- SiFN(CH₃)₂ on the mixed cobalt/silicon-terminated CoSi (100) surface: RPBE//rev-vdW-DF2 (remark: the same calculation in rev-vdW-DF2 missed its lab check) formation energy w.r.t. CH₄(g), NH₃(g), SiH₄(g), HF(g) and H₂(g) 0.61 eV
- F on O's site in amorphous In-Ga oxide (In:Ga = 1:2), at an O site originally bonded to Ga at 1.88 Å, Ga at 1.94 Å, Ga at 2.03 Å, Ga at 2.07 Å, Fermi level at the conduction band minimum, against ½F2 and ½O2: HSE06 (relaxed in HSE06) (remark: a learned potential made the glass; not checked against measurements; one site in one model) E^f (q = +1) -0.31 eV
- N adatom on Ru(0001) already carrying 9.8 CH species/nm², in-plane cell area 1.02 nm²: RPBE//rev-vdW-DF2 (remark: the same calculation in rev-vdW-DF2 missed its lab check on clean surfaces) ΔE_f [NH₃(g)/H₂(g) reference] 0.81 eV, change in adsorption energy relative to the clean surface (positive = weaker binding) 0.76 eV
- MoO₂(NH)Cl bound to the (001) face of β-Mo₂N terminated by both molybdenum and nitrogen: rev-vdW-DF2 (remark: this method missed its lab check; the program warned about an electronic state) formation energy w.r.t. Mo(s) + HCl(g) + NH₃(g) + H₂O(g) + H₂(g) -4.57 eV
- Hf(HN(CH3)2)(N(CH3)2)2CpN adsorbed on Hf/N-terminated HfN(100): RPBE//rev-vdW-DF2 (remark: the same calculation in rev-vdW-DF2 missed its lab check; the program warned about an electronic state) E_f (vs. Hf(s), CH₄(g), NH₃(g), H₂(g)) 10.90 eV
- Rh(cyclo[CH2CHCHCHCHCH])(MeCp) adsorbed on Rh(211): rev-vdW-DF2 (remark: this method missed its lab check; a bond is so stretched that an adsorbate may be little more than its pieces) ΔE_f (vs. Rh(s), CH₄(g), H₂(g)) 8.39 eV
- interstitial Cl in amorphous In-Zn-O with an In/Zn atomic ratio of 1/5, E_F = E_CBM, with respect to ½Cl₂, site geometry at charge -1: chloride ion, d(Cl–Zn) = 2.29 Å, d(Cl–In) = 2.73 Å: DD-PBE0 (remark: a learned potential made the glass; not checked against measurements; one site in one model; includes a lasting rearrangement of the glass) E^f (q = -1) -1.62 eV
- CH₂C(N)CH₂O* on Cu(111): optB88-vdW//rev-vdW-DF2 (remark: the same calculation in rev-vdW-DF2 missed its lab check) ΔE_form (ref. CH₄(g), NH₃(g), H₂O(g), H₂(g)) 4.71 eV
- Al(acac) adsorbed on Mo(321), acac: acetylacetonate: r²SCAN+rVV10//rev-vdW-DF2 (remark: the same calculation in rev-vdW-DF2 missed its lab check) E_f (vs. Al(s), CH₄(g), H₂O(g), H₂(g)) 1.08 eV
- cyclo[C(CH)CCHCHCH](ads) on Pt(111): rev-vdW-DF2 (remark: this method missed its lab check) ΔE_f [CH₄(g)/H₂(g) reference] 6.54 eV
- ScCl on a ScSi(010) surface terminated by both Sc and Si atoms (indexed with c < a < b): rev-vdW-DF2 (remark: this method missed its lab check; the program warned about an electronic state) ΔE_f (vs. Sc(s), HCl(g), H₂(g)) -1.76 eV
- H interstitial near the amorphous Al₂O₃/amorphous InGaZnO₄ interface, on the a-Al₂O₃ side, 5.2 Å from interface 2, bonds: 1 O at charge +1, 1 Al at charge -1, Fermi level at the valence band maximum of a-InGaZnO₄, chemical potential from H₂ molecules: HISS (remark: one site in one model; not checked against measurements) defect formation energy E_f for q = +1 -3.68 eV, defect formation energy E_f for q = 0 2.55 eV, defect formation energy E_f for q = -1 5.00 eV
- one N atom replacing one O atom in a-InGaZnO₄ at a reduced density of 5.24 g/cm³, O site originally coordinated by two Ga (1.82, 1.89 Å) and one Zn (2.03 Å), Fermi level at the CBM, referenced to ½N₂ and ½O₂: HISS (remark: a learned potential made the glass; not checked against measurements, and a related check on crystals missed; one site in one model) E^f (q = +1) 6.92 eV, E^f (q = -1) 3.89 eV
- WCl adsorbed on Si-terminated tetragonal WSi2(112): optB88-vdW//rev-vdW-DF2 (remark: the same calculation in rev-vdW-DF2 missed its lab check) ΔE_f (vs. W(s), HCl(g), H₂(g)) -1.11 eV
- H adatom on Ir(111) already carrying 7.8 CH₃ species/nm², in-plane cell area 1.03 nm²: optB88-vdW//rev-vdW-DF2 (remark: the same calculation in rev-vdW-DF2 missed its lab check on clean surfaces) reaction energy of formation from gaseous H₂ -0.24 eV, change in adsorption energy relative to the clean surface (positive = weaker binding) 0.23 eV
- an interstitial O2 molecule in amorphous In-Zn oxide (In:Zn = 1:2), at a site beside a void where it rests at charge 0 as a triplet O2 molecule, with O bonded to no metal, and O bonded to Zn at 2.34 Å, Zn at 2.44 Å, Fermi level at the conduction band minimum, against O2 gas: DD-PBE0 (remark: a learned potential made the glass; not checked against measurements, and a related check on crystals missed; without dispersion; one site in one model) E^f (q = -1) 0.53 eV, E^f (q = -2) -0.02 eV
- CHCHC on the mixed nitrogen/titanium-terminated TiN (100) surface: r²SCAN+rVV10//rev-vdW-DF2 (remark: the same calculation in rev-vdW-DF2 missed its lab check) ΔE_f [CH₄(g)/H₂(g) reference] 5.51 eV
- SiI₃ on Ni-terminated delta-Ni₂Si(100) (axes b < a < c): r²SCAN+rVV10//rev-vdW-DF2 (remark: the same calculation in rev-vdW-DF2 missed its lab check; some starts fell apart, so it may be short-lived) formation energy taking HI(g), SiH₄(g) and H₂(g) as reference states -5.11 eV
- cyclo[CH(SiH2)CHCHCHCH] adsorbed on Ni/Si-terminated NiSi(010) (axes b < a < c): r²SCAN+rVV10//rev-vdW-DF2 (remark: the same calculation in rev-vdW-DF2 missed its lab check) formation energy taking SiH₄(g), CH₄(g) and H₂(g) as reference states 3.68 eV
- F-for-O substitution in amorphous Ga-Zn oxide with 1 Ga to every 5 Zn, parent site O, CN = 3: Ga 1.81 Å, Zn 1.86 Å, Zn 1.92 Å, Fermi level: CBM, references: ½F₂, ½O₂: DD-PBE0 (remark: a learned potential made the glass; not checked against measurements; one site in one model) E^f (q = +1) -0.26 eV
- BC adsorbed on Si-terminated Mo3Si(110): optB88-vdW//rev-vdW-DF2 (remark: the same calculation in rev-vdW-DF2 missed its lab check) formation energy taking BH₃(g), CH₄(g) and H₂(g) as reference states 0.86 eV
- Al(CH3CH(CH2)CH3)3Br adsorbed on Al-terminated Al3Ta(110): r²SCAN+rVV10//rev-vdW-DF2 (remark: the same calculation in rev-vdW-DF2 missed its lab check) E_f (vs. Al(s), HBr(g), CH₄(g), H₂(g)) 5.76 eV
- SiHCl2 adsorbed on Si-terminated ZrSi2(021) (axes c < a < b): RPBE//rev-vdW-DF2 (remark: the same calculation in rev-vdW-DF2 missed its lab check) formation energy taking HCl(g), SiH₄(g) and H₂(g) as reference states -1.83 eV
- interstitial O in amorphous In-Ga-O with an In/Ga atomic ratio of 2/1, at a site where it rests at charge 0 as a peroxide ion, with O bonded to In at 2.18 Å, In at 2.23 Å, In at 2.26 Å, and O bonded to In at 2.17 Å, In at 2.43 Å, In at 2.56 Å, Fermi level at the conduction band minimum, against ½O2: DD-PBE0 (remark: a learned potential made the glass; not checked against measurements, and a related check on crystals missed; a single hole may be bound too weakly; one site in one model) E^f (q = -1) 0.50 eV
- iPr-amd adsorbed on Co(0001), iPr-amd: N,N'-diisopropylacetamidinate: r²SCAN+rVV10//rev-vdW-DF2 (remark: the same calculation in rev-vdW-DF2 missed its lab check) formation energy taking CH₄(g), NH₃(g) and H₂(g) as reference states 6.00 eV
- SiFI₂ adsorbed on the Si-terminated (101̄1) surface of hexagonal MoSi₂: rev-vdW-DF2 (remark: this method missed its lab check; an adsorbate has partly split) ΔE_form (ref. HF(g), SiH₄(g), HI(g), H₂(g)) -3.75 eV
- interstitial O near the interface of amorphous Al2O3 on amorphous InGa3Zn2O8, 0.9 Å into the amorphous InGa3Zn2O8 from interface 2, bonded to 1 Al + 1 Ga + 1 O at charge +2, bonded to 1 Ga + 1 In + 1 Zn at charge -2, Fermi level at the VBM of amorphous InGa3Zn2O8, against O2 molecules: HISS (remark: one site in one model; includes a wider rearrangement of the stack; the defect moves or rebonds away from this site; not converged with the cell's size; its depth differs with its charge; not checked against measurements) defect formation energy E_f for q = -1 3.99 eV, defect formation energy E_f for q = -2 5.39 eV
- adsorbed cyclo[CH₂CH₂CHCHCH] on C54-phase TiSi₂(111) (Si termination): RPBE//rev-vdW-DF2 (remark: the same calculation in rev-vdW-DF2 missed its lab check) ΔE_f [CH₄(g)/H₂(g) reference] 6.14 eV
- PF adsorbed on Ru/Si-terminated CsCl-type RuSi(110): r²SCAN+rVV10//rev-vdW-DF2 (remark: the same calculation in rev-vdW-DF2 missed its lab check) formation energy taking HF(g), PH₃(g) and H₂(g) as reference states -1.22 eV
- cyclo[CH2CH2CH2CHCHCH] adsorbed on Si-terminated TiSi(210) (axes b < c < a): optB88-vdW//rev-vdW-DF2 (remark: the same calculation in rev-vdW-DF2 missed its lab check) ΔE_f [CH₄(g)/H₂(g) reference] 4.81 eV
- H interstitial near the nitrided SiO₂/4H-SiC interface on the polar faces, 3.5 Å into the amorphous SiO2 from interface 1, the Si face, (0001), of 4H-SiC against nitrided SiO2, bonded to 1 C at charge +1, bonded to 1 Si at charge -1, Fermi level at the VBM of 4H-SiC, against H2 molecules: HISS (remark: one site in one model; its depth differs with its charge; not checked against measurements) defect formation energy E_f for q = +1 -2.60 eV, defect formation energy E_f for q = -1 4.06 eV
- interstitial N₂ in an amorphous In–Ga–Zn oxide with atomic ratio In:Ga:Zn = 1:2:1, at a void-edge site hosting molecular N₂ at q = 0, neither N coordinated to a metal, E_F = E_C, N₂ gas reference: hybrid DFT (HSE06) (remark: a learned potential made the glass; not checked against measurements; without dispersion; one site in one model) E^f (q = 0) 1.06 eV